Simulation summary

Task: estimate the DFT (r2SCAN) result for LiMnAsO4 (Pnma).
Answer: net magnetic moment 0.00 μB/atom